DFT results

CoAl3O6 (#146) was studied in HSE06 hybrid DFT, where its K_HSE06 equals 263 GPa, its HSE06 shear modulus G equals 166 GPa and its Young's modulus E from the HSE06 hybrid functional equals 412 GPa.